DFT results

Task: estimate the DFT (PBEsol) result for LiNbO3-type ZnSnO3 (space group R3c) (+1% uniaxial strain along [11-20]).
Answer: V/N 11.4 Å³ per atom

Q: What does PET-OMat-S (machine-learned potential) give for CeMgBiSb (space group P4/nmm) (remark: without LO-TO splitting)?
A: The highest optical phonon frequency at Γ is 227 cm⁻¹.

Task: estimate the DFT-LDA result for tetragonal strontium titanium manganese oxide (Sr2TiMnO6) (space group P4/mmm, no. 123) (uniaxially strained by +2% along [100]) (remark: not the ground state).
Answer: largest atomic spin magnetic moment 2.514 μB, E_strained − E_unstrained 3.838 meV atom⁻¹ and applied uniaxial stress (σ > 0 for tension) 5.751 GPa

Q: What does DFT (PBEsol) give for monoclinic tantalum germanide (TaGe) (space group Pm, no. 6)?
A: The V/N is 17.4 Å³ per atom.